compound  symmetry  system  functional  remark  result
CdSe  Fm-3m  Li substituting for Cd, 1 in 16  MS1  doubtful: it includes the strain energy of another functional's geometry  substitution energy -0.63 eV
Sn2Nb  I4/mcm  -  SOGGA  -  density of states within about 0.4 eV of the Fermi level 0.601 states/eV per atom
MoTaS3Se  P1  W atom occupying a Mo lattice site (next to 3 S and 3 Se), 1 in 4  vdW-DF3-opt1  -  density of states within about 0.4 eV of the Fermi level 0.519 states/eV per atom
SnLaSe  P4/nmm  (100) facet, 12.5 Å film  PBEsol  -  density of states within about 0.2 eV of the Fermi level 0.520 states/eV per atom
ordered Ga0.5Al0.5P0.875As0.125  R3m  neutral Ga vacancy defect (site 1 of 4), 48-atom cell  LDA  -  calculated widest gap near the Fermi level 0.614 eV; calculated gap between filled and empty levels 0.000 eV
NiPt2Fe9  P4/mmm  -  r2SCAN  -  density of states within about 0.4 eV of the Fermi level 0.780 states/eV per atom; spin polarisation near the Fermi level -67.66 %; largest spin moment on one atom 2.993 μB
VTi2O5  C2/c  neutral native O interstitial, 32-atom cell  PBEsol  doubtful: it relaxed to a cell whose proportions differ from the given one's by over 8%  net spin moment of the cell 8 μB; largest spin moment on one atom 1.466 μB
Cd6S2Se3Te  P31m  (10-10) facet, 12.9 Å film  PBEsol  -  surface energy 0.33 J/m2
Zn3Ca2  P4/mbm  -  r2SCAN  -  volume 23.2 Å³/atom
Zr4IrGa  I422  (100) surface, 16.5 Å film  PBEsol  -  density of states within about 0.2 eV of the Fermi level 1.037 states/eV per atom
ordered Cd0.5Zn0.5Se0.25Te0.75  P3m1  -  r2SCAN  -  lattice constant a 4.386 Å; lattice constant c 14.56 Å
Ni6In2C  Fm-3m  (111) surface, 8.6 Å film  HISS  -  work function 4.94 eV